First-principles data

With DFT-HSE06, we obtain for the (110) surface of IrCoGe2 (Fm-3m) (8.5 Å film) (remark: doubtful) a spin polarization ratio near the Fermi energy of 8.92 %. With DFT-PBEsol, we obtain for In2GaAlN2P2 (P1) (remark: doubtful: it relaxed to a cell whose proportions differ from the given one's by over 8%) an average DOS within approximately ±0.4 eV of the Fermi level of 0.063 states/eV per atom and an alloy formation enthalpy from the Cm parent compounds In<sub>3</sub>AlN<sub>2</sub>P<sub>2</sub> and Ga<sub>3</sub>AlN<sub>2</sub>P<sub>2</sub> of -10.02 meV/atom. Calculations on a neutral Mo self-interstitial in MgMoO<sub>6</sub>Ra<sub>2</sub> (Fm-3m, #225) (30-atom cell, from the pure elements) with DFT-r2SCAN yield an E<sub>f</sub> of 7.5 eV. With PBEsol+DMFT, we obtain for AlIrTaTc (F-43m, #216) a maximum long-time d-shell magnetic moment in the paramagnetic phase of 0.055 Bohr magnetons, a max. d-shell μ<sub>inst</sub> of 1.559 Bohr magnetons and a quasiparticle mass enhancement 1/Z of 1.032.